[GGA-PBEsol] Fe (Im3̄m), under [110] uniaxial tensile stress (remark: functionals differ widely for this metal; past the first instability in PBEsol): σ_true (tension, ε = 15%) = 30.2 GPa, σ_true (tension, ε = 17.5%) = 32.2 GPa, σ_true (tension, ε = 20%) = 33.4 GPa, σ_true (tension, ε = 22.5%) = 34.8 GPa, σ_true (tension, ε = 25%) = 36.2 GPa, σ_true (tension, ε = 27.5%) = 37.4 GPa
[r²SCAN ΔSCF on r²SCAN+rVV10 geometries] amorphous HfO₂ with 6.7 F atoms/nm², Cl atom (bonded to B, and to Hf of the surface; Cl-B 1.97 Å, Cl-surface Hf 2.62 Å) of intact adsorbed BCl3, adsorbed at an areal density of 0.84/nm² (remark: not checked against measurements; one small patch, and a learned potential made the glass; the surface is metastable, as it has a lower form): Cl 2p3/2 binding energy shift relative to Cl bonded to B in gas-phase BCl₃ = -1.78 eV, Cl 2p3/2 binding-energy shift excluding final-state relaxation, relative to Cl bound to B in gaseous BCl₃ = -0.17 eV, Cl 2p3/2 BE shift due to final-state effects, referenced to Cl bound to B in BCl₃ vapor = -1.61 eV
[r²SCAN] Co (Fm3̄m), Ti_Co defect, supercell size: 108 sites: magnetic moment on the Ti atom = 0.73 μ_B
[PBEsol ΔSCF on r²SCAN+rVV10 geometries] fluorinated anatase TiO2(101), with 5.2 terminal F and 5.2 bridging F per nm², C atom (bonded to 3 H and C; one of 2 alike) of intact adsorbed iPrOH, coverage 0.86 per nm² (remark: not checked against measurements): carbon 1s binding-energy shift relative to gas-phase (CH3)2CHOH C bonded to 3 H and C, averaged over 2 such atoms = 0.27 eV